Computed values

formula	case	functional	remark	result
amorphous InGaZnO4 of low density (4.75 g/cm³)	O atom (neighbours Ga at 1.84 Å (which has 4 O), In at 2.12 Å (5 O), In at 2.12 Å (5 O)), defect-free, quenched sample 5, 1 eV broadening, energy scale calibrated to ZnO's measured peak	LAK with a full core hole on r²SCAN geometries	not checked against measurements; a learned potential made the glass	O K-edge XAS cross section at the maximum of the sole peak 1.69 Mb
Ga-Zn-O in the amorphous phase (Ga:Zn at. ratio 1:5)	O atom (of a hydroxyl; neighbours Zn at 2.01 Å (which has 4 O), Zn at 2.01 Å (4 O), Zn at 2.04 Å (4 O); H at 0.977 Å; 0.98 Å from the defect) at interstitial H (charge +1; as a hydroxyl; nearest metals Zn at 2.4 Å, Zn at 2.5 Å, Zn at 2.6 Å, Zn at 2.6 Å and Ga at 2.8 Å), spectrum broadened by 1 eV, photon energies calibrated using the experimental ZnO peak	r²SCAN with half a core hole	not checked against measurements; a learned potential made the glass	O K-edge absorption cross section at the 1st of 2 peaks 0.76 Mb; σ_abs at O K-edge peak 2 of 2 1.93 Mb
In-Ga-O in the amorphous phase (In:Ga at. ratio 1:5)	O atom (neighbours Ga at 1.89 Å (which has 4 O), Ga at 1.89 Å (4 O), Ga at 1.91 Å (5 O)), no defects, quench #1, broadening = 1 eV, energy calibrated to expt. ZnO peak	r²SCAN with a full core hole	not checked against measurements; a learned potential made the glass	O K-edge absorption cross section at the 1st of 4 peaks 1.27 Mb; σ_abs at O K-edge peak 2 of 4 0.97 Mb; O K-edge XANES peak cross-section (peak 3 of 4) 0.92 Mb; O K-edge NEXAFS peak height (absolute cross section, 4th of 4 peaks) 0.39 Mb
amorphous In-Zn oxide (In:Zn = 1:2)	O atom (neighbours Zn at 1.94 Å (which has 4 O), Zn at 1.97 Å (4 O), Zn at 2.00 Å (4 O), In at 2.24 Å (6 O)), defect-free, quenched sample 5, 1 eV broadening, energy scale calibrated to ZnO's measured peak	r²SCAN with half a core hole	not checked against measurements; a learned potential made the glass	O K-edge absorption cross section at the 1st of 2 peaks 1.15 Mb; σ_abs at O K-edge peak 2 of 2 0.65 Mb
amorphous In-Zn oxide (In:Zn = 1:5)	O atom (neighbours Zn at 1.96 Å (which has 4 O), Zn at 1.98 Å (4 O), Zn at 2.06 Å (5 O), In at 2.23 Å (6 O)), defect-free, quenched sample 3, 1 eV broadening, energy scale calibrated to ZnO's measured peak	LAK with a full core hole on r²SCAN geometries	not checked against measurements; a learned potential made the glass	O K-edge absorption cross section at the 1st of 2 peaks 0.88 Mb; σ_abs at O K-edge peak 2 of 2 1.04 Mb
In-Zn-O in the amorphous phase (In:Zn at. ratio 1:1)	O atom (neighbours Zn at 1.93 Å (which has 4 O), Zn at 2.04 Å (4 O), In at 2.21 Å (5 O), In at 2.47 Å (6 O); 2.46 Å from the defect) at an O vacancy (charge 0; the missing O was bonded to 2 In and 2 Zn; nearest metals Zn at 1.7 Å, In at 1.8 Å, In at 2.1 Å, Zn at 2.3 Å and Zn at 3.0 Å), spectrum broadened by 1 eV, photon energies calibrated using the experimental ZnO peak	r²SCAN with a full core hole	not checked against measurements; a learned potential made the glass	O K-edge absorption cross section at the 1st of 2 peaks 1.07 Mb; σ_abs at O K-edge peak 2 of 2 0.59 Mb
amorphous In-Ga-Zn oxide (In:Ga:Zn = 1:1:2)	O atom (neighbours Ga at 1.88 Å (which has 4 O), Zn at 1.97 Å (4 O), Zn at 1.99 Å (4 O), Zn at 2.13 Å (5 O)), defect-free, quenched sample 8, 1 eV broadening, energy scale calibrated to ZnO's measured peak	r²SCAN with half a core hole	not checked against measurements; a learned potential made the glass	O K-edge absorption cross section at the 1st of 3 peaks 1.28 Mb; σ_abs at O K-edge peak 2 of 3 1.09 Mb; O K-edge XANES peak cross-section (peak 3 of 3) 0.62 Mb
am-In₂O₃	O atom (neighbours In at 2.07 Å (which has 5 O), In at 2.08 Å (5 O), In at 2.11 Å (4 O)), no defects, quench #7, broadening = 1 eV, energy calibrated to expt. ZnO peak	r²SCAN with a full core hole	not checked against measurements; a learned potential made the glass	O K-edge absorption cross section at the 1st of 4 peaks 1.12 Mb; σ_abs at O K-edge peak 2 of 4 0.70 Mb; O K-edge XANES peak cross-section (peak 3 of 4) 0.50 Mb; O K-edge NEXAFS peak height (absolute cross section, 4th of 4 peaks) 0.51 Mb
amorphous Ga-Zn oxide (Ga:Zn = 1:2)	O atom (neighbours Zn at 1.93 Å (which has 4 O), Zn at 1.97 Å (4 O), Zn at 2.02 Å (4 O), Ga at 2.07 Å (5 O)), defect-free, quenched sample 7, 1 eV broadening, energy scale calibrated to ZnO's measured peak	r²SCAN with half a core hole	not checked against measurements; a learned potential made the glass	O K-edge absorption cross section at the 1st of 3 peaks 1.13 Mb; σ_abs at O K-edge peak 2 of 3 1.07 Mb; O K-edge XANES peak cross-section (peak 3 of 3) 0.82 Mb
In-Zn-O in the amorphous phase (In:Zn at. ratio 5:1)	O atom (neighbours In at 2.10 Å (which has 5 O), In at 2.17 Å (6 O), In at 2.24 Å (6 O), In at 2.26 Å (6 O)), no defects, quench #4, broadening = 1 eV, energy calibrated to expt. ZnO peak	r²SCAN with half a core hole	not checked against measurements; a learned potential made the glass	O K-edge absorption cross section at the 1st of 3 peaks 1.20 Mb; σ_abs at O K-edge peak 2 of 3 1.09 Mb; O K-edge XANES peak cross-section (peak 3 of 3) 0.66 Mb
a-In–Ga–Zn–O with cation ratio In:Ga:Zn = 1:2:1	O atom (neighbours Ga at 1.95 Å (which has 4 O), Ga at 1.95 Å (4 O), In at 2.25 Å (5 O), Zn at 2.32 Å (4 O); 1.58 Å from the defect) at an O vacancy (charge +2; the missing O was bonded to 1 In, 1 Ga and 1 Zn; nearest metals Ga at 1.9 Å, Zn at 2.1 Å, In at 3.0 Å, In at 3.1 Å and In at 3.4 Å), spectrum broadened by 1 eV, photon energies calibrated using the experimental ZnO peak	r²SCAN with half a core hole	not checked against measurements; a learned potential made the glass; the structure isn't a minimum in HSE06; includes a lasting rearrangement of the glass	O K-edge absorption cross section at the 1st of 3 peaks 1.41 Mb; σ_abs at O K-edge peak 2 of 3 1.10 Mb; O K-edge XANES peak cross-section (peak 3 of 3) 0.53 Mb
amorphous In-Ga-Zn oxide (In:Ga:Zn = 1:4:1)	O atom (neighbours Ga at 1.82 Å (which has 3 O), Ga at 1.84 Å (4 O); 2.78 Å from the defect) at an O vacancy (charge 0; the missing O was bonded to 1 In and 2 Ga; nearest metals Ga at 1.6 Å, Ga at 1.7 Å, In at 2.0 Å, Ga at 3.0 Å and Ga at 3.3 Å), 1 eV broadening, energy scale calibrated to ZnO's measured peak	r²SCAN with half a core hole	not checked against measurements; a learned potential made the glass	O K-edge absorption cross section at the 1st of 4 peaks 0.64 Mb; σ_abs at O K-edge peak 2 of 4 1.28 Mb; O K-edge XANES peak cross-section (peak 3 of 4) 0.68 Mb; O K-edge NEXAFS peak height (absolute cross section, 4th of 4 peaks) 0.44 Mb
a-In–Ga–Zn–O with cation ratio In:Ga:Zn = 1:3:2	O atom (of a hydroxyl; neighbours Ga at 1.88 Å (which has 5 O), In at 2.59 Å (6 O); H at 0.968 Å; 0.97 Å from the defect) at interstitial H (charge +1; as a hydroxyl; nearest metals Ga at 2.4 Å, Zn at 2.6 Å, In at 3.0 Å, Ga at 3.1 Å and Zn at 3.3 Å), spectrum broadened by 1 eV, photon energies calibrated using the experimental ZnO peak	r²SCAN with a full core hole	not checked against measurements; a learned potential made the glass	O K-edge absorption cross section at the 1st of 2 peaks 1.34 Mb; σ_abs at O K-edge peak 2 of 2 0.90 Mb
a-In–Ga–Zn–O with cation ratio In:Ga:Zn = 2:1:3	O atom (neighbours Ga at 1.91 Å (which has 4 O), Zn at 1.96 Å (4 O), Zn at 2.04 Å (4 O), Zn at 2.07 Å (4 O); 2.21 Å from the defect) at an O vacancy (charge +2; the missing O was bonded to 2 Ga and 2 Zn; nearest metals Ga at 2.1 Å, Zn at 2.2 Å, Zn at 2.4 Å, Ga at 2.4 Å and Zn at 3.2 Å), spectrum broadened by 1 eV, photon energies calibrated using the experimental ZnO peak	LAK with a full core hole on r²SCAN geometries	not checked against measurements; a learned potential made the glass	O K-edge absorption cross section at the 1st of 3 peaks 1.09 Mb; σ_abs at O K-edge peak 2 of 3 0.63 Mb; O K-edge XANES peak cross-section (peak 3 of 3) 0.57 Mb
In-Ga-O in the amorphous phase (In:Ga at. ratio 3:1)	O atom (neighbours In at 2.12 Å (which has 5 O), In at 2.22 Å (6 O), In at 2.26 Å (6 O), In at 2.26 Å (6 O); 2.33 Å from the defect) at an O vacancy (charge +2; the missing O was bonded to 2 In and 1 Ga; nearest metals Ga at 2.3 Å, In at 2.5 Å, In at 2.5 Å, Ga at 2.6 Å and In at 2.9 Å), spectrum broadened by 1 eV, photon energies calibrated using the experimental ZnO peak	r²SCAN with a full core hole	not checked against measurements; a learned potential made the glass	O K-edge absorption cross section at the 1st of 2 peaks 1.21 Mb; σ_abs at O K-edge peak 2 of 2 0.77 Mb
In-Zn-O in the amorphous phase (In:Zn at. ratio 2:1)	O atom (neighbours In at 2.17 Å (which has 6 O), In at 2.20 Å (3 O), In at 2.23 Å (6 O), In at 2.34 Å (6 O); 3.5 Å from the defect) at an O vacancy (charge 0; the missing O was bonded to 3 In; nearest metals In at 1.7 Å, In at 1.8 Å, In at 2.8 Å, In at 3.3 Å and In at 3.7 Å), spectrum broadened by 1 eV, photon energies calibrated using the experimental ZnO peak	r²SCAN with half a core hole	not checked against measurements; a learned potential made the glass	O K-edge absorption cross section at the 1st of 2 peaks 0.84 Mb; σ_abs at O K-edge peak 2 of 2 1.15 Mb
a-In–Ga–Zn–O with cation ratio In:Ga:Zn = 3:2:1	O atom (neighbours Ga at 1.81 Å (which has 4 O), Ga at 1.85 Å (4 O), Zn at 1.96 Å (4 O)), no defects, quench #7, broadening = 1 eV, energy calibrated to expt. ZnO peak	r²SCAN with a full core hole	not checked against measurements; a learned potential made the glass	O K-edge absorption cross section at the 1st of 2 peaks 1.15 Mb; σ_abs at O K-edge peak 2 of 2 0.36 Mb
In-Ga-O in the amorphous phase (In:Ga at. ratio 1:2)	O atom (of a hydroxyl; neighbours Ga at 1.88 Å (which has 4 O), Ga at 1.91 Å (5 O); H at 0.984 Å; 0.98 Å from the defect) at interstitial H (charge +1; as a hydroxyl; nearest metals Ga at 2.6 Å, Ga at 2.6 Å, Ga at 2.7 Å, Ga at 3.1 Å and In at 3.3 Å), spectrum broadened by 1 eV, photon energies calibrated using the experimental ZnO peak	r²SCAN with half a core hole	not checked against measurements; a learned potential made the glass; includes a lasting rearrangement of the glass	O K-edge absorption cross section at the 1st of 2 peaks 1.07 Mb; σ_abs at O K-edge peak 2 of 2 1.30 Mb
amorphous Ga-Zn oxide (Ga:Zn = 1:1)	O atom (neighbours Ga at 1.93 Å (which has 5 O), Ga at 1.95 Å (4 O), Zn at 2.01 Å (4 O), Zn at 2.22 Å (4 O); 2.64 Å from the defect) at an O vacancy (charge 0; the missing O was bonded to 1 Ga and 3 Zn; nearest metals Zn at 1.4 Å, Zn at 1.8 Å, Zn at 2.1 Å, Ga at 2.2 Å and Ga at 3.5 Å), 1 eV broadening, energy scale calibrated to ZnO's measured peak	r²SCAN with a full core hole	not checked against measurements; a learned potential made the glass	O K-edge absorption cross section at the 1st of 3 peaks 1.18 Mb; σ_abs at O K-edge peak 2 of 3 0.60 Mb; O K-edge XANES peak cross-section (peak 3 of 3) 0.75 Mb
Ga-Zn-O in the amorphous phase (Ga:Zn at. ratio 5:1)	O atom (neighbours Ga at 1.84 Å (which has 4 O), Ga at 1.95 Å (4 O), Ga at 2.09 Å (4 O); 1.99 Å from the defect) at an O vacancy (charge +2; the missing O was bonded to 3 Ga; nearest metals Ga at 1.7 Å, Ga at 2.4 Å, Ga at 2.7 Å, Ga at 2.9 Å and Ga at 3.2 Å), spectrum broadened by 1 eV, photon energies calibrated using the experimental ZnO peak	LAK with a full core hole on r²SCAN geometries	not checked against measurements; a learned potential made the glass	O K-edge absorption cross section at the 1st of 4 peaks 1.20 Mb; σ_abs at O K-edge peak 2 of 4 1.14 Mb; O K-edge XANES peak cross-section (peak 3 of 4) 0.65 Mb; O K-edge NEXAFS peak height (absolute cross section, 4th of 4 peaks) 0.64 Mb
In-Ga-O in the amorphous phase (In:Ga at. ratio 2:1)	O atom (of a hydroxyl; neighbours In at 2.15 Å (which has 6 O), In at 2.16 Å (6 O); H at 0.969 Å; 0.97 Å from the defect) at interstitial H (charge +1; as a hydroxyl; nearest metals In at 2.5 Å, In at 2.6 Å, In at 2.8 Å, Ga at 2.9 Å and In at 3.0 Å), spectrum broadened by 1 eV, photon energies calibrated using the experimental ZnO peak	r²SCAN with a full core hole	not checked against measurements; a learned potential made the glass; includes a lasting rearrangement of the glass	O K-edge absorption cross section at the 1st of 3 peaks 1.31 Mb; σ_abs at O K-edge peak 2 of 3 0.69 Mb; O K-edge XANES peak cross-section (peak 3 of 3) 0.45 Mb
a-In–Ga–Zn–O with cation ratio In:Ga:Zn = 2:2:1	O atom (neighbours Ga at 1.95 Å (which has 5 O), Ga at 2.05 Å (5 O), In at 2.19 Å (5 O), In at 2.29 Å (6 O)), no defects, quench #7, broadening = 1 eV, energy calibrated to expt. ZnO peak	r²SCAN with half a core hole	not checked against measurements; a learned potential made the glass	O K-edge absorption cross section at the 1st of 3 peaks 1.34 Mb; σ_abs at O K-edge peak 2 of 3 0.88 Mb; O K-edge XANES peak cross-section (peak 3 of 3) 0.77 Mb
a-In–Ga–Zn–O with cation ratio In:Ga:Zn = 3:1:1	O atom (neighbours In at 2.14 Å (which has 6 O), In at 2.20 Å (6 O), In at 2.20 Å (5 O), In at 2.24 Å (6 O)), no defects, quench #6, broadening = 1 eV, energy calibrated to expt. ZnO peak	r²SCAN with a full core hole	not checked against measurements; a learned potential made the glass	O K-edge absorption cross section at the 1st of 3 peaks 1.31 Mb; σ_abs at O K-edge peak 2 of 3 0.56 Mb; O K-edge XANES peak cross-section (peak 3 of 3) 1.02 Mb
a-In–Ga–Zn–O with cation ratio In:Ga:Zn = 1:1:4	O atom (neighbours Ga at 1.85 Å (which has 4 O), Zn at 1.93 Å (5 O), Zn at 1.93 Å (4 O)), no defects, quench #5, broadening = 1 eV, energy calibrated to expt. ZnO peak	r²SCAN with half a core hole	not checked against measurements; a learned potential made the glass	O K-edge absorption cross section at the 1st of 4 peaks 1.18 Mb; σ_abs at O K-edge peak 2 of 4 1.24 Mb; O K-edge XANES peak cross-section (peak 3 of 4) 0.73 Mb; O K-edge NEXAFS peak height (absolute cross section, 4th of 4 peaks) 0.43 Mb